Relaxed structures from a DFT study of an ordered monolayer of the carboxylic acid C11H5F17O2 (R-COOH → RCOO* + ½ H2, R = 1H,1H,2H,2H-perfluorodecyl) on bare CoSi2(111), ending in a Si-Co-Si trilayer

They can include metastable forms, forms that only their symmetry keeps from distorting, and reference structures, such as a clean host or a free molecule. Many lattices were held, and may come from another functional. Learned potentials proposed many of the starting structures, and made any amorphous part.

A slab (21 Co and 42 Si atoms), relaxed in rev-vdW-DF2 with the first 21 atoms held:
63
Lattice="-13.135 -3.2501 0 0 -6.5001 0 0 0 42" pbc="T T F"
Si -11.258 -6.5 1
Si -7.506 -6.5 1
Si -3.753 -6.5 1
Si -9.382 -3.25 1
Si -5.629 -3.25 1
Si -1.876 -3.25 1
Si 0 0 1
Co -9.382 -7.583 1.766
Co -5.629 -7.583 1.766
Co -11.259 -4.333 1.766
Co -7.506 -4.333 1.766
Co -3.753 -4.333 1.766
Co 0 -4.333 1.766
Co -1.877 -1.083 1.766
Si -11.259 -8.667 2.532
Si -9.382 -5.417 2.532
Si -5.629 -5.417 2.532
Si -1.877 -5.417 2.532
Si -7.506 -2.167 2.532
Si -3.753 -2.167 2.532
Si 0 -2.167 2.532
Si -13.128 -7.594 4.048
Si -9.376 -7.594 4.049
Si -5.623 -7.593 4.048
Si -11.253 -4.344 4.049
Si -7.501 -4.344 4.048
Si -3.747 -4.342 4.049
Si -1.871 -1.093 4.049
Co -11.253 -8.676 4.887
Co -13.13 -5.427 4.886
Co -9.377 -5.428 4.888
Co -5.624 -5.425 4.888
Co -1.871 -5.426 4.886
Co -7.5 -2.176 4.887
Co -3.748 -2.175 4.887
Si -11.254 -6.509 5.728
Si -7.5 -6.509 5.729
Si -3.747 -6.508 5.728
Si -13.129 -3.259 5.725
Si -9.376 -3.26 5.727
Si -5.624 -3.258 5.729
Si -1.871 -3.259 5.727
Si -11.246 -8.684 7.21
Si -13.125 -5.435 7.209
Si -9.371 -5.435 7.211
Si -5.618 -5.433 7.212
Si -1.864 -5.434 7.209
Si -7.494 -2.184 7.209
Si -3.742 -2.183 7.209
Co -11.25 -6.518 8.044
Co -7.495 -6.52 8.044
Co -3.739 -6.518 8.042
Co -13.121 -3.269 8.041
Co -9.369 -3.268 8.043
Co -5.618 -3.265 8.044
Co -1.866 -3.268 8.042
Si -13.124 -7.6 8.756
Si -9.372 -7.599 8.755
Si -5.615 -7.596 8.757
Si -11.245 -4.35 8.756
Si -7.492 -4.352 8.755
Si -3.741 -4.351 8.755
Si -1.862 -1.099 8.754
